Calculated properties

Calculations on holes in tetragonal Ga2CuAsS2 in No. 119 with HSE06 + spin-orbit coupling yield a Seebeck coefficient at 900 K (doping 1e+18 per cm³) of 694 μV/K, a Seebeck coefficient at 900 K (doping 1e+19 per cm³) of 501 μV/K, a Seebeck coefficient at 900 K (doping 1e+20 per cm³) of 308 μV/K and a Seebeck coefficient at 900 K (doping 1e+21 per cm³) of 136 μV/K.